Simulation summary

| crystal | symmetry | functional | cell volume per atom [Å3/atom] |
|---|---|---|---|
| TaNbSn₄ | #97 | HSE12s | 22 |